DFT results

When HfCl4 adsorbed on a full inhibitor layer of pyridine (bound by pyridine → pyridine*; 2.5 per nm²), less one molecule per cell, on clean (0001) surface of ruthenium (surface cell area 1.57 nm²) is calculated with r²SCAN+rVV10, the shortest distance from the molecule's Cl to the surface's Ru is 2.49 Å, the shortest distance from the molecule's Hf to the surface's Ru is 2.52 Å, the height of the precursor's Hf above the undisturbed layer's top heavy atom is 0.1 Å and the net Bader charge of the adsorbed molecule is -0.51 e.
We ran LAK with a full core hole on r²SCAN geometries on an O atom (neighbours In at 2.08 Å (which has 5 O), In at 2.17 Å (5 O), In at 2.31 Å (6 O), In at 2.42 Å (6 O); 2.47 Å from the defect) at an O vacancy (charge +2; the missing O was bonded to 4 In; nearest metals In at 2.3 Å, In at 2.4 Å, In at 2.4 Å, In at 2.8 Å and In at 3.4 Å) in a-InGaZnO (In:Ga:Zn = 10:1:1) (remark: such values missed their lab check; a learned potential made the glass) and found that its shift of the onset of the O K-edge absorption (relative to the same atom without the defect) is -0.95 eV and its shift of the centroid of the O K-edge absorption (relative to the same atom without the defect) is 0.44 eV.